Relaxed structures from a DFT study of the etch step (*O)3SiF + H2O(g) → (*O)2SiF(OH) + *OH (H2O breaking the Si-O back bond; biaxially strained by +2%) on α-cristobalite SiO2(101) with 4.9 single silanols per nm²

They can include metastable forms, forms that only their symmetry keeps from distorting, and reference structures, such as a clean host or a free molecule. Many lattices were held, and may come from another functional. Learned potentials proposed many of the starting structures, and made any amorphous part.

A slab (1 F, 17 H, 64 O and 32 Si atoms), relaxed in r2SCAN+rVV10 with the first 40 atoms held:
114
Lattice="13.1138 0 0 -2.0934 12.9457 0 0 0 22.5" pbc="T T F"
H 7.222 2.87 6
H 3.42 6.106 6
H -0.382 9.343 6
H 8.93 12.579 6
H 1.764 0.187 6.474
H 11.076 3.424 6.474
H 7.275 6.66 6.474
H 3.473 9.897 6.474
O 5.978 1.124 7.332
O 2.176 4.361 7.332
O 11.488 7.597 7.332
O 7.686 10.833 7.332
Si 6.721 2.593 7.355
Si 2.919 5.829 7.355
Si -0.883 9.066 7.355
Si 8.429 12.302 7.355
Si 2.299 0.3 7.843
O 9.452 0.528 7.774
Si 11.611 3.537 7.843
O 5.65 3.765 7.774
Si 7.809 6.773 7.843
O 1.848 7.001 7.774
Si 4.007 10.01 7.843
O 11.16 10.237 7.774
O 0 2.872 7.898
O 9.312 6.109 7.898
O 5.51 9.345 7.898
O 1.708 12.581 7.898
Si 5.336 0.017 8.345
O 2.431 1.876 8.29
Si 1.535 3.254 8.345
O 11.743 5.113 8.29
Si 10.847 6.49 8.345
O 7.941 8.349 8.29
Si 7.045 9.726 8.345
O 4.139 11.586 8.29
O 7.962 2.629 8.414
O 4.16 5.865 8.414
O 0.358 9.102 8.414
O 9.67 12.338 8.414
Si 9.285 1.767 8.819
O 10.595 2.724 8.818
Si 5.486 5.007 8.815
O 6.794 5.967 8.814
Si 1.681 8.241 8.815
O 2.992 9.202 8.816
Si 10.996 11.477 8.816
O -0.808 12.438 8.816
O 5.363 0.625 9.841
O 1.55 3.884 9.827
O 10.874 7.132 9.822
O 7.099 10.346 9.828
O 9.099 1.183 10.325
O 5.325 4.448 10.32
O 1.496 7.678 10.315
O 10.825 10.916 10.319
H 5.473 12.086 11.009
Si 4.683 0.529 11.306
O -0.021 2.365 11.287
Si 0.876 3.713 11.281
O 9.259 5.689 11.299
Si 10.208 6.999 11.282
O 5.63 8.702 11.298
Si 6.433 10.103 11.277
O 1.822 12.061 11.415
O 3.651 1.757 11.536
O -0.049 4.998 11.598
O 9.325 8.308 11.6
O 5.377 11.307 11.571
Si 9.55 1.597 11.835
Si 1.942 7.965 11.844
Si 11.265 11.242 11.843
Si 5.757 4.701 11.86
O 9.663 3.198 11.971
O 7.248 4.152 12.143
O 3.432 7.404 12.098
O -0.359 10.704 12.129
O -1.838 12.831 12.11
O 10.999 0.984 12.178
O 5.77 6.266 12.233
O 1.972 9.545 12.154
Si 8.809 4.522 12.334
O 5.868 0.7 12.38
Si 12.577 1.265 12.37
O 2.054 3.658 12.391
O 11.397 6.909 12.378
Si 4.994 7.671 12.385
O 7.6 10.141 12.394
Si 1.208 10.942 12.423
Si 3.436 2.875 12.702
Si -0.342 6.128 12.723
Si 9.002 9.41 12.746
O 8.458 0.978 12.849
O 4.697 3.885 12.768
O 0.892 7.175 12.794
O 10.21 10.487 12.812
Si 7.023 0.646 13.496
H 5.183 11.436 13.845
O -0.254 1.817 13.873
O 9.087 4.994 13.861
O 5.158 8.294 13.875
O 1.385 11.421 13.961
H 0.639 1.696 14.217
O 3.189 2.193 14.155
H 10.003 4.968 14.165
O -0.656 5.443 14.165
O 8.725 8.713 14.185
H 6.041 8.306 14.261
H 2.269 11.401 14.341
O 4.891 12.212 14.336
H -0.084 4.732 14.47
H 9.368 8.089 14.532
F 6.659 1.767 14.551
H 3.959 1.943 14.676

A slab (1 F, 17 H, 64 O and 32 Si atoms), relaxed in r2SCAN+rVV10 with the first 40 atoms held:
114
Lattice="13.1138 0 0 -2.0934 12.9457 0 0 0 22.5" pbc="T T F"
H 7.222 2.87 6
H 3.42 6.106 6
H -0.382 9.343 6
H 8.93 12.579 6
H 1.764 0.187 6.474
H 11.076 3.424 6.474
H 7.275 6.66 6.474
H 3.473 9.897 6.474
O 5.978 1.124 7.332
O 2.176 4.361 7.332
O 11.488 7.597 7.332
O 7.686 10.833 7.332
Si 6.721 2.593 7.355
Si 2.919 5.829 7.355
Si -0.883 9.066 7.355
Si 8.429 12.302 7.355
Si 2.299 0.3 7.843
O 9.452 0.528 7.774
Si 11.611 3.537 7.843
O 5.65 3.765 7.774
Si 7.809 6.773 7.843
O 1.848 7.001 7.774
Si 4.007 10.01 7.843
O 11.16 10.237 7.774
O 0 2.872 7.898
O 9.312 6.109 7.898
O 5.51 9.345 7.898
O 1.708 12.581 7.898
Si 5.336 0.017 8.345
O 2.431 1.876 8.29
Si 1.535 3.254 8.345
O 11.743 5.113 8.29
Si 10.847 6.49 8.345
O 7.941 8.349 8.29
Si 7.045 9.726 8.345
O 4.139 11.586 8.29
O 7.962 2.629 8.414
O 4.16 5.865 8.414
O 0.358 9.102 8.414
O 9.67 12.338 8.414
Si 9.285 1.767 8.825
O 10.596 2.726 8.814
Si 5.484 5.006 8.813
O 6.793 5.965 8.817
Si 1.678 8.24 8.814
O 2.994 9.204 8.828
Si 10.997 11.48 8.816
O -0.805 12.438 8.816
O 5.355 0.639 9.831
O 1.583 3.878 9.826
O 10.877 7.117 9.828
O 7.058 10.314 9.845
O 9.111 1.216 10.335
O 5.294 4.443 10.313
O 1.474 7.673 10.309
O 10.843 10.932 10.324
O 0.053 2.269 11.229
Si 4.753 0.458 11.315
Si 0.921 3.635 11.274
O 9.347 5.6 11.323
Si 10.265 6.934 11.311
O 5.799 8.495 11.284
Si 6.5 9.963 11.32
H 4.518 10.993 11.33
O 2.07 11.896 11.413
O 3.607 1.561 11.61
O -0.031 4.886 11.623
O 9.358 8.218 11.668
Si 9.593 1.539 11.849
Si 1.978 7.87 11.831
O 5.371 11.054 11.778
Si -1.771 11.211 11.84
Si 5.773 4.575 11.851
O 7.284 4.042 12.026
O 3.482 7.294 11.973
O -0.253 10.689 12.031
O 11.056 0.913 12.116
O 9.716 3.132 12.093
O 2.038 9.434 12.228
O -1.766 12.785 12.189
Si 12.621 1.218 12.345
Si 8.817 4.453 12.342
Si 5.033 7.541 12.349
O 5.946 0.707 12.357
O 2.102 3.566 12.379
O 5.755 6.104 12.363
O 11.485 6.847 12.369
O 7.699 10.089 12.383
Si 1.299 10.862 12.416
Si 3.448 2.74 12.724
O 4.756 3.687 12.737
Si -0.288 6.026 12.745
O 0.972 7.051 12.795
Si 9.101 9.365 12.788
O 10.33 10.414 12.811
O 8.544 0.871 12.877
Si 7.087 0.58 13.486
O -0.252 1.87 13.821
O 5.214 8.299 13.78
H 5.148 11.366 13.768
O 8.902 4.974 13.874
O 1.419 11.39 13.943
H 0.604 1.693 14.232
O 3.187 2.135 14.208
H 9.771 5.175 14.24
O -0.554 5.341 14.192
H -0.283 4.424 14.308
O 9.009 8.758 14.283
H 2.305 11.483 14.311
O 4.867 12.129 14.294
H 8.225 8.248 14.505
F 6.745 1.693 14.56
H 4.787 7.928 14.556
H 3.951 1.871 14.728

A slab (1 F, 17 H, 64 O and 32 Si atoms), relaxed in r2SCAN+rVV10 with the first 40 atoms held:
114
Lattice="13.1138 0 0 -2.0934 12.9457 0 0 0 22.5" pbc="T T F"
H 7.222 2.87 6
H 3.42 6.106 6
H -0.382 9.343 6
H 8.93 12.579 6
H 1.764 0.187 6.474
H 11.076 3.424 6.474
H 7.275 6.66 6.474
H 3.473 9.897 6.474
O 5.978 1.124 7.332
O 2.176 4.361 7.332
O 11.488 7.597 7.332
O 7.686 10.833 7.332
Si 6.721 2.593 7.355
Si 2.919 5.829 7.355
Si -0.883 9.066 7.355
Si 8.429 12.302 7.355
Si 2.299 0.3 7.843
O 9.452 0.528 7.774
Si 11.611 3.537 7.843
O 5.65 3.765 7.774
Si 7.809 6.773 7.843
O 1.848 7.001 7.774
Si 4.007 10.01 7.843
O 11.16 10.237 7.774
O 0 2.872 7.898
O 9.312 6.109 7.898
O 5.51 9.345 7.898
O 1.708 12.581 7.898
Si 5.336 0.017 8.345
O 2.431 1.876 8.29
Si 1.535 3.254 8.345
O 11.743 5.113 8.29
Si 10.847 6.49 8.345
O 7.941 8.349 8.29
Si 7.045 9.726 8.345
O 4.139 11.586 8.29
O 7.962 2.629 8.414
O 4.16 5.865 8.414
O 0.358 9.102 8.414
O 9.67 12.338 8.414
Si 9.287 1.769 8.815
O 10.595 2.73 8.814
Si 5.484 5.005 8.82
O 6.796 5.96 8.816
Si 1.682 8.244 8.816
O 2.995 9.198 8.819
Si 10.995 11.479 8.814
O -0.807 12.437 8.818
O 5.371 0.641 9.832
O 1.561 3.888 9.823
O 10.879 7.117 9.829
O 7.048 10.324 9.84
O 9.132 1.209 10.324
O 5.301 4.443 10.326
O 1.483 7.704 10.325
O 10.819 10.924 10.321
Si 4.693 0.436 11.273
O 0.036 2.3 11.257
Si 0.901 3.669 11.273
O 9.288 5.631 11.298
Si 10.231 6.948 11.293
O 5.824 8.46 11.264
Si 6.431 9.973 11.29
O 1.881 11.936 11.321
O 3.59 1.597 11.53
O -0.056 4.92 11.618
O 9.339 8.243 11.637
O 5.263 11.041 11.62
Si 9.584 1.567 11.832
Si 11.273 11.215 11.846
Si 5.737 4.578 11.88
Si 1.961 7.923 11.854
O 3.47 7.389 12.035
O 9.694 3.162 12.051
O 7.258 4.067 12.095
O -0.341 10.674 12.098
O 11.034 0.956 12.184
O -1.813 12.794 12.169
Si 8.802 4.479 12.334
O 1.967 9.482 12.278
O 5.824 0.62 12.413
Si 12.611 1.242 12.37
O 2.097 3.627 12.367
O 5.702 6.103 12.387
O 11.43 6.862 12.38
Si 5.035 7.569 12.373
O 7.624 10.104 12.385
Si 1.223 10.905 12.391
H 5.003 11.094 12.553
Si 3.406 2.727 12.683
Si -0.32 6.063 12.734
O 8.491 0.916 12.831
O 4.724 3.662 12.752
O 0.936 7.085 12.792
Si 9.016 9.369 12.754
O 10.234 10.438 12.813
Si 7.042 0.63 13.443
O 5.166 8.288 13.828
O -0.214 1.852 13.853
O 9.015 5.001 13.86
O 1.42 11.543 13.884
O 3.051 2.017 14.108
H 0.706 1.799 14.151
H 9.918 4.958 14.199
O -0.626 5.387 14.183
H 6.049 8.311 14.215
O 8.739 8.702 14.212
O 4.887 12.108 14.168
H 3.452 1.162 14.3
H 2.227 11.29 14.345
H -0.172 4.567 14.401
F 6.751 1.738 14.53
H 9.308 7.983 14.501
H 5.61 11.861 14.751

A slab (1 F, 17 H, 64 O and 32 Si atoms), relaxed in r2SCAN+rVV10 with the first 40 atoms held:
114
Lattice="13.1138 0 0 -2.0934 12.9457 0 0 0 22.5" pbc="T T F"
H 7.222 2.87 6
H 3.42 6.106 6
H -0.382 9.343 6
H 8.93 12.579 6
H 1.764 0.188 6.474
H 11.076 3.424 6.474
H 7.275 6.66 6.474
H 3.473 9.897 6.474
O 5.978 1.124 7.332
O 2.176 4.361 7.332
O 11.488 7.597 7.332
O 7.686 10.833 7.332
Si 6.721 2.593 7.355
Si 2.919 5.829 7.355
Si -0.883 9.066 7.355
Si 8.429 12.302 7.355
Si 2.299 0.3 7.843
O 9.452 0.528 7.774
Si 11.611 3.537 7.843
O 5.65 3.765 7.774
Si 7.809 6.773 7.843
O 1.848 7.001 7.774
Si 4.007 10.01 7.843
O 11.16 10.238 7.774
O 0 2.872 7.898
O 9.312 6.109 7.898
O 5.51 9.345 7.898
O 1.708 12.581 7.898
Si 5.336 0.017 8.345
O 2.431 1.876 8.29
Si 1.535 3.254 8.345
O 11.743 5.113 8.29
Si 10.847 6.49 8.345
O 7.941 8.349 8.29
Si 7.045 9.726 8.345
O 4.139 11.586 8.29
O 7.962 2.629 8.414
O 4.16 5.865 8.414
O 0.358 9.102 8.414
O 9.67 12.338 8.414
Si 9.284 1.768 8.82
O 10.596 2.726 8.818
Si 5.484 5.008 8.81
O 6.798 5.958 8.819
Si 1.684 8.243 8.81
O 2.992 9.203 8.819
Si 10.997 11.48 8.818
O -0.806 12.439 8.819
O 5.349 0.656 9.824
O 1.555 3.875 9.831
O 10.894 7.086 9.841
O 7.068 10.344 9.831
O 9.098 1.227 10.335
O 5.275 4.443 10.307
O 1.501 7.669 10.305
O 10.853 10.928 10.332
Si 4.705 0.522 11.288
O 0.035 2.286 11.277
Si 0.896 3.659 11.286
Si 10.296 6.916 11.327
O 5.864 8.49 11.25
Si 6.488 9.995 11.297
O 9.368 5.588 11.374
O 1.943 12.007 11.435
O 3.588 1.668 11.533
O -0.054 4.915 11.633
O 9.392 8.205 11.659
O 5.345 11.072 11.67
Si 5.762 4.598 11.837
Si 2.016 7.912 11.817
Si 9.571 1.518 11.851
Si -1.796 11.208 11.858
O 7.263 4.014 11.998
O 3.526 7.373 11.988
O 11.031 0.893 12.121
O -0.287 10.681 12.118
O 9.675 3.102 12.16
O 2.019 9.482 12.183
O -1.792 12.785 12.197
Si 8.787 4.44 12.346
O 5.796 6.127 12.332
Si 5.086 7.578 12.345
O 5.865 0.813 12.37
Si 12.591 1.216 12.367
O 2.078 3.613 12.392
O 11.501 6.852 12.404
O 7.7 10.089 12.372
Si 1.287 10.897 12.401
H 5.169 11.168 12.623
Si 3.433 2.794 12.699
O 4.739 3.745 12.753
Si -0.236 6.066 12.764
O 1.005 7.104 12.785
Si 9.074 9.342 12.765
O 10.302 10.402 12.825
O 8.512 0.827 12.865
Si 7.035 0.642 13.443
O 5.182 8.268 13.813
O 12.768 1.832 13.864
O 8.925 5.036 13.857
O 1.61 11.441 13.915
H 0.554 1.906 14.204
O 3.19 2.12 14.16
H 6.062 8.403 14.182
O 8.796 8.678 14.223
O 4.823 12.127 14.156
O -0.309 5.435 14.253
H 12.309 4.618 14.362
H 3.922 11.833 14.355
F 6.792 1.77 14.539
H 9.33 7.92 14.477
H 8.532 4.524 14.569
H 1.196 10.969 14.644
H 3.965 1.921 14.691
